Formula, Symmetry, Case, Functional, n_film(232 nm), Film extinction coefficient at 232 nm
rhombohedral Mn3 O6 Te1, No. 148, "gap: HSE06, wavelength: 232, period: 94, width: 28, height: 140", "r²SCAN with the gap of HSE06, with independent particles", 2.28, 0.35